LuCmO3 (Cmcm, orthorhombic); r²SCAN; largest local moment: 6.35 μB; μ_0M_s: 0.00 T; energy by which FM order is favored over the best competing order: -11 meV per magnetic atom
Ni9O10 (C2/m); r²SCAN+U (remark: the magnetic order is undecided); largest local moment: 1.67 μB; μ_0M_s: 0.00 T; abs((N_↑ − N_↓)/(N_↑ + N_↓)) at EF: 100 %; energy by which FM order is favored over the best competing order: -63 meV per magnetic atom
Rb2PtCl5 (P4/mmm, tetragonal); r²SCAN+rVV10; mean atomic volume: 29 Å³/atom
Li2PdC2 (P-3m1, trigonal); r²SCAN; calculated direct gap Eg^dir: 0.56 eV